DFT results

α-cristobalite SiO2 (101) slab, NH2 coverage 4.9 nm⁻², etch step (*O)2Si(OH)2 + H2O(g) → (*O)Si(OH)3 + *OH (H2O breaking the Si-O back bond; once the site has reacted with 1 H2O), 1.63 nm² cell
functional: transition-state theory on HSE06-D3(BJ)//r2SCAN+rVV10 with a ωB97M-V cluster correction
remark: r2SCAN+rVV10 missed its lab check on barriers; the surface is metastable, as it has a lower form
log10 of the rate of crossing the barrier in s⁻¹ (from the gas at 1 Torr, per free site, 25 °C): -17.2
log10 of the rate of crossing the barrier in s⁻¹ (from the gas at 1 Torr, per free site, 250 °C): -9.2
log10 of the rate of crossing the barrier in s⁻¹ (from the gas at 1 Torr, per free site, 600 °C): -4.9
log10 of the rate constant of crossing the barrier in s⁻¹ (from the adsorbed state, 25 °C): -13.3
log10 of the rate constant of crossing the barrier in s⁻¹ (from the adsorbed state, 250 °C): -2.4
log10 of the rate constant of crossing the barrier in s⁻¹ (from the adsorbed state, 600 °C): 3.3